First-principles data

r²SCAN+rVV10 gives Sb₂As [C2/m, #12] an absorption of a small sphere in water (400 to 700 nm) of 4.8 μm²/μm³ and an absorption of a small sphere in water (700 to 1350 nm) of 1.2 μm²/μm³.